We ran r2SCAN+rVV10 on the Ba5AuAg4(1 1 0) surface (P4/mmm) (t_film = 8.5 Å) and found that its work function is 2.51 eV.